When Sn2Si7C (P1) is calculated with DFT-r2SCAN, the a-axis length is 3.822 Å, the unit-cell parameter b is 5.447 Å, the unit-cell edge length c is 10.21 Å, the density is 3.680 g/cm³, the nearest-neighbor distance averaged over all atoms is 2.236 Å and the distance from silicon to the closest atom in its first coordination shell is 1.919 Å.